* Hf6FeTe2 (P31m), Cl substituting for Te, 1 in 6: LAK (remark: doubtful: it includes the strain energy of another functional's geometry) substitution energy 1.5 eV
* MgRuGa (I4mm, #107): DFT (PBEsol) (remark: without LO-TO splitting) highest zone-center phonon frequency 315 cm-1
* AgCl₄ (C2/m, #12): rev-vdW-DF2 computed band gap 0.0 eV
* Rb₂KTaNb₂O₉ (P3m1, #156): DFT-LDA mean electron effective mass 0.49 m_e